Calculated properties

Q: What does LDA give for Ga5Al3Se6S2 (P3m1) (+2% biaxial strain in the (0001) plane, other dimensions held)?
A: The effective mass of electrons is 0.14 mₑ.

Q: What does PBEsol give for TiO2(B) (C2/m) (+1.6% biaxial strain in the (001) plane) (remark: doubtful)?
A: The effective mass of electrons is 2.40 mₑ.
Measurements on unstrained TiO2 (anatase, I41/amd) find an electron mass of 1 m_e (single crystal).

Q: What does PBEsol give for RbYCdN2 (#16) (+2.4% biaxial strain in the (100) plane) (remark: doubtful: the gap is so narrow that the bands may be inverted)?
A: The effective mass of electrons is 0.26 mₑ.

Task: estimate the PBEsol result for InGaAl2O6 (R3) (-3.6% biaxial strain in the (0001) plane).
Answer: effective mass of electrons 0.33 mₑ

Task: estimate the PBEsol result for PbZrO2Se (#123).
Answer: effective mass of electrons 0.13 mₑ

Task: estimate the PBEsol result for NaMgHBr2 (#10).
Answer: effective mass of electrons 0.36 mₑ

Task: estimate the WC result for TiSiO4 (#3) (+4.5% shear strain between [100] and [001]) (remark: doubtful).
Answer: effective mass of electrons 4.63 mₑ

Q: What does r²SCAN give for Cu2GaScO4 (#164)?
A: The effective mass of electrons is 0.50 mₑ.

Task: estimate the PBEsol result for orthorhombic perovskite SrZrO3 (#62).
Answer: effective mass of electrons 0.67 mₑ

Q: What does PBEsol give for CdZn6Se3Te4 (#160) (+3% biaxial strain in the (0001) plane) (remark: doubtful: the gap is so narrow that the bands may be inverted)?
A: The effective mass of electrons is 0.07 mₑ.

Task: estimate the PBE+D3(BJ) result for Ge3Si3N8 (#5).
Answer: effective mass of electrons 0.37 mₑ

Q: What does RPBE give for Hf3ZrO8 (#115)?
A: The effective mass of electrons is 1.08 mₑ.

Task: estimate the PBEsol result for MgPb2S3 (#31).
Answer: effective mass of electrons 0.21 mₑ

Q: What does PBE+D3(BJ) give for 3R-WS2 (#160) (-1% uniaxial strain along [0001])?
A: The effective mass of electrons is 0.53 mₑ.

Task: estimate the PBE result for a sheet of Hf2ZrSe6 (+3% biaxial strain in its plane).
Answer: effective mass of electrons 0.39 mₑ

Task: estimate the PBE+D3(BJ) result for Sb4S3Se3 (#26) (+2.4% uniaxial strain along [001]).
Answer: effective mass of electrons 0.38 mₑ